Crystal & Theory & Remark & Result \\
\hline
In0.1875Al0.6875Ga0.125N–Ga0.6875Al0.3125N heterointerface, pseudomorphic on GaN(0001) & HSE06+SOC & - & ΔE_c (Ga0.6875Al0.3125N relative to In0.1875Al0.6875Ga0.125N) 0.117 eV; theoretical E_g(In0.1875Al0.6875Ga0.125N) 3.781 eV; theoretical E_g(Ga0.6875Al0.3125N) 3.795 eV \\
triclinic HfZrO4(001) [baddeleyite (001)] covered by Rb2PtS2(001) & r2SCAN+rVV10 & - & work of separation 0.38 J/m²; d_min (film–substrate) 2.86 Å; interface dipole potential step ΔV -1.60 eV \\
Ge/GaAs0.0625P0.8125Sb0.125 on Ge(110) & HSE06+SOC & - & ΔE_v (Ge relative to GaAs0.0625P0.8125Sb0.125) 0.640 eV; theoretical E_g(Ge) 0.716 eV; theoretical E_g(GaAs0.0625P0.8125Sb0.125) 1.579 eV \\
P42/mnm GeO2(100) on I-42d SiO2(110) & r2SCAN+rVV10 & - & work of separation 0.80 J/m²; d_min (film–substrate) 1.66 Å; interface dipole potential step ΔV 0.05 eV \\
β-Al0.5In0.25Ga1.25O3–β-AlGaO3 heterointerface, pseudomorphic on β-Ga2O3(−201) & a dielectric-dependent hybrid+SOC & this method failed a lab check: barrier for holes & ΔE_v (β-Al0.5In0.25Ga1.25O3 relative to β-AlGaO3) 0.349 eV \\
Ta5Si3 on Si(001), with segregated Cl & r²SCAN & - & interfacial energy σ 1.38 J/m² \\
P42/mnm TiO2(101) on Fm-3m Ir(111) & r2SCAN+rVV10 & this method missed its lab check & bulk static ε_r of the film material along the surface normal 476; electronic contribution to the film material's bulk dielectric constant along the normal 7.46 \\
TaON(100) covered by trigonal La2O3(01-11) & r2SCAN+rVV10 & - & work of separation 1.85 J/m²; d_min (film–substrate) 1.86 Å; interface dipole potential step ΔV -2.09 eV \\